Calculated properties

Task: estimate the rev-vdW-DF2 result for adsorbed HI on Si-terminated CoSi2(111) carrying 7.2 pre-adsorbed I per nm² (slab area 1.12 × 10⁻¹⁴ cm² per cell).
Answer: adsorbate I–H bond length 1.67 angstrom

Q: What does rev-vdW-DF2 give for HI on Al-terminated θ-CuAl2(001) with 10.9 preadsorbed F atoms per nm² (slab area 1.46 × 10⁻¹⁴ cm² per cell) (remark: the surface itself rearranges; the layer rearranges into a lower form than its reference; the search may have missed a lower arrangement of the layer; may include a further rebuilding of the surface)?
A: The adsorbate I–H bond length is 1.64 angstrom.